DFT results

Calculations on KSmS2 [R-3m] with r²SCAN+rVV10 yield a density of 3.95 g/cm³ and a decomposition energy (negative if stable) of -178 meV per atom.